Q: What does binary-encounter-Bethe (BEB) theory on Hartree-Fock orbitals with an ωB97M-V threshold give for gaseous GaMe3(PMe3) (name: trimethyl(trimethylphosphine)gallium) (remark: not checked against measurements)?
A: The total electron-impact ionization cross section at 70 eV is 24.6 Å², the total electron-impact ionization cross section at 100 eV is 23.8 Å², the total electron-impact ionization cross section at 200 eV is 18.7 Å², the total electron-impact ionization cross section at 500 eV is 11.0 Å² and the total electron-impact ionization cross section at 1000 eV is 6.73 Å².